Y2CaGeO6 (#148); GW (G0W0@r2SCAN); calculated smallest direct gap 6.566 eV
CdCsSbCl6 (#149); GGA-PBEsol (remark: doubtful); conduction-band effective mass 1.17 m0